Computed values

| Compound | Symmetry | Case | Method | Remark | Result |
|---|---|---|---|---|---|
| barium iron tantalate (Ba2FeTaO6) | P4/mmm, #123 | +1.6% equibiaxial strain in (001) | BLYP | not the ground state | DOS within ~0.2 eV of EF 0.224 states/eV per atom; spin polarization around the Fermi energy -65.19 %; highest spin moment of any atom 3.701 μB; strain energy 5.045 meV atom⁻¹; half-trace of the in-plane stress tensor (compression negative) 3.486 GPa |
| Mn2CrSe4 (manganese chromium selenide) | P-42m, #111 | fixed Cu2CrSe4 cell | r2SCAN+rVV10 | - | DOS within ~0.2 eV of EF 0.327 states/eV per atom; spin polarization around the Fermi energy 72.16 %; highest spin moment of any atom 3.980 μB |
| C7H8O | P21, #4 | - | rVV10 | - | unit-cell parameter a 5.676 angstrom; cell length b 4.711 angstrom; lattice constant c 10.71 angstrom; ρ_calc 1.256 g/cc; mean nearest-neighbour (NN) spacing 1.100 angstrom; lattice angle β of the conventional cell 92.81 ° |
| Pd8AgAu intermetallic | P2/m, #10 | - | MGGAC | - | computed electronic band gap 0.00 eV |